Calculated properties

We ran r²SCAN on La2Rh4P3 (space group I-4m2) and found that its real part of the dielectric function at 633 nm is 5.5 and its imaginary dielectric function ε2(633 nm) is 16. When Pd8GeBi2 (space group No. 12) is calculated with r²SCAN, the principal EFG component Vzz at the Ge site is -4.68 ×10²¹ V/m², the Ge-site field-gradient asymmetry parameter is 0.80, the Ge quadrupolar coupling magnitude is 22.2 MHz, the highest-frequency Ge NQR line is 3.49 MHz, the principal EFG component Vzz at the Bi site is -9.35 ×10²¹ V/m² and the Bi-site field-gradient asymmetry parameter is 0.92. We ran r²SCAN+U on LiCr2P3O10 (space group No. 11) and found that its volume per atom is 11 Å³/atom. We ran r²SCAN on Tb3Zn11 (space group No. 71) and found that its mean Bader basin volume V_Bader of Tb is 17.6 Å³ and its mean Bader basin volume V_Bader of Zn is 17.4 Å³.